DFT results

With PBEsol (partly with r2SCAN force constants) + T-matrix and Boltzmann transport, we obtain for hafnium replacing carbon in 4H-silicon carbide (4H phase, hexagonal carbon site, charge state 0, Hf displaced on relaxation as in a vacancy-interstitial pair, averaged over crystal directions) (remark: the same calculation in r2SCAN missed its lab check; rough, as it's largely extrapolated to long waves; from a small supercell, whose images affect the defect strongly; rough, as it relaxed to another structure than r2SCAN's; that move may be an artifact of one k-point; rough, as its distortion may be an artifact of one k-point) a kL (300 K, defect conc. 1e21 cm⁻³) of 20.9 W/(m·K).